TaMoSe2Te2 (space group P-6m2, no. 187)
functional: rev-vdW-DF2
DOS near EF (about ±0.4 eV): 0.487 states/eV per atom